r2SCAN+rVV10 gives tetragonal CuTaCo2 in P4/mmm, #123 (on the lattice of TiTaCo2) a density of states within about 0.2 eV of the Fermi level of 0.799 states/eV per atom, a mean Fermi velocity of 3.506 10⁵ m/s, a spin polarisation near the Fermi level of -20.53 % and a largest spin moment on one atom of 1.482 μB.
PBE+D3(BJ) predicts that TaMoN2Cl2 in P-6m2 has a lowest optical phonon at the zone centre (negative if imaginary) of -489.2 cm⁻¹.